DFT results

At the r2SCAN+U level, Ca3Cu3(AsO4)4 [C2] shows a Weiss temperature of -20 K. According to r2SCAN meta-GGA, RhPdP [Pnma] has a rhodium electric field gradient (Vzz) of -0.94 ×10²¹ V/m², an asymmetry parameter η of the Rh EFG tensor of 0.85, a phosphorus electric field gradient (Vzz) of -3.13 ×10²¹ V/m² and an asymmetry parameter η of the P EFG tensor of 0.26.